excess Cu atom dissolved in fluorosilicate glass (SiOF) at 7% F, charge 0 e, most stable site in each amorphous cell, cell-averaged
functional: PBEsol on r2SCAN geometries
remark: not checked against measurements; the glass is a bond-switching model
solution energy (against bulk Cu): 3.82 eV
solution energy (against a free Cu atom): -0.25 eV

Co atom inserted into amorphous SiO2, charge 0 e, most stable site in each amorphous cell, cell-averaged
functional: DD-PBE0 on r2SCAN geometries
remark: not checked against measurements; a learned potential made the glass; an electronic state is unsure; this method may prefer other sites
solution energy (against a free Co atom): -0.13 eV